Within PBEsol, Ti2SiGe (Pmmm) (uniaxially strained by -2% along [001]) is found to have a calculated electronic band gap of 0.0 eV. In7N2P3As2 (Cm) (-1.5% biaxial strain in the (010) plane, other dimensions held) was studied in GFN1-xTB (tight binding), where its ΔE vs. the undeformed cell equals 4.239 meV atom⁻¹ and its mean in-plane stress σ∥ (positive = tensile) equals -1.959 GPa. A sheet of V2Se3Te (+2.4% biaxial strain in its plane) was studied in PBE (remark: doubtful), where its ionization potential equals 5.2 eV. BiSc6InN8 (C2/m) was studied in HSEsol, where its calculated electronic band gap equals 0.0 eV. Within PBE, ZrWC (P3m1) (-0.75% biaxial strain in the (11-20) plane) is found to have a V/N of 14 Å3/atom. Within PET-OMat-S (machine-learned potential), Ga5P3As2 (R3m) is found to have a lowest q = 0 optical phonon frequency ν_opt (minus sign if imaginary) of 46.76 1/cm. InPS2 (P-6m2) was studied in r2SCAN, where its DOS within ~0.2 eV of EF equals 0.280 states/eV per atom and its mean magnitude of the group velocity on the Fermi surface equals 7.138 10⁵ m/s. Within LDA, WTi3O8 (C2/m) ((001) plane strained biaxially by -1%) (remark: doubtful) is found to have a V/N of 10 Å3/atom. Within PBE, MoCrSb4 (P2) ((010) plane strained biaxially by -3%) is found to have a distance from Cr to its farthest first-shell neighbor of 2.683 Å and a strain along the (010) plane normal of 2.637 %. Co3Ir (Pmm2) ((001) plane strained biaxially by +2%) was studied in PBE, where its unit-cell edge length a equals 2.662 Å, its b-axis length equals 4.206 Å, its unit-cell parameter c equals 4.367 Å, its crystallographic density Dx equals 12.53 g/cm3, its average nearest-neighbor distance equals 2.533 Å and its shortest bond length from Co to its first coordination sphere equals 2.512 Å. MoTi2Se6 (C2/m) (with the lattice vectors of MoSn2Se6) was studied in rVV10, where its magnetic moment per atom equals 0.2 μ_B/atom. In the lab, CsCl (Pm-3m) shows a band gap of 8.1 eV. Within GW (G₀W₀@PBE), rock salt CsCl (Fm-3m) is found to have a calculated lowest direct bandgap of 7.688 eV.